Formula & Symmetry & System & Method & Remark & Result \\
\hline
monoclinic NbTi5C2N2 & C2 & - & r2SCAN meta-GGA & - & minimum first-shell coordination distance d_min of N 2.089 Å; longest N bond length in the first coordination shell 2.147 Å \\
monoclinic Ga5Al3N8 & Cm & - & DFT (PBE) & - & minimum first-shell coordination distance d_min of N 1.900 Å; longest N bond length in the first coordination shell 1.984 Å \\
Si5GeN8 & Cc & - & r2SCAN meta-GGA & - & minimum first-shell coordination distance d_min of N 1.715 Å; longest N bond length in the first coordination shell 1.842 Å \\
monoclinic Hf5NbN6 & C2/m & - & DFT (PBEsol) & - & minimum first-shell coordination distance d_min of N 2.192 Å; longest N bond length in the first coordination shell 2.281 Å \\
Ta5NbN3 & Cm & - & r2SCAN meta-GGA & - & minimum first-shell coordination distance d_min of N 2.140 Å; longest N bond length in the first coordination shell 2.177 Å \\
monoclinic Hf3NbN4 & C2/m & - & DFT (PBEsol) & - & minimum first-shell coordination distance d_min of N 2.196 Å; longest N bond length in the first coordination shell 2.287 Å \\
monoclinic HfZr2CN2 & C2 & - & DFT (PBE) & - & minimum first-shell coordination distance d_min of N 2.275 Å; longest N bond length in the first coordination shell 2.362 Å \\
monoclinic InGaAl6N8 & Pm & - & DFT (PBEsol) & - & minimum first-shell coordination distance d_min of N 1.837 Å; longest N bond length in the first coordination shell 2.137 Å \\
monoclinic ScInN2 & C2/m & - & DFT (PBEsol) & - & minimum first-shell coordination distance d_min of N 2.225 Å; longest N bond length in the first coordination shell 2.345 Å \\
rhombohedral ZnGeN2 & R3m & +2% uniaxial strain along [0001] & DFT (PBEsol) & doubtful & minimum first-shell coordination distance d_min of N 1.787 Å \\
HfZr2Ti2N5 & C2/m & - & DFT (PBE) & - & minimum first-shell coordination distance d_min of N 2.164 Å; longest N bond length in the first coordination shell 2.303 Å \\
monoclinic Sc5AlN6 & P2/m & - & DFT (PBEsol) & - & minimum first-shell coordination distance d_min of N 2.135 Å; longest N bond length in the first coordination shell 2.251 Å \\
YScGaN3 & Cm & - & DFT (PBEsol) & - & minimum first-shell coordination distance d_min of N 2.033 Å; longest N bond length in the first coordination shell 2.494 Å \\
monoclinic YSc4InN6 & Cm & - & r2SCAN meta-GGA & - & minimum first-shell coordination distance d_min of N 2.208 Å; longest N bond length in the first coordination shell 2.413 Å \\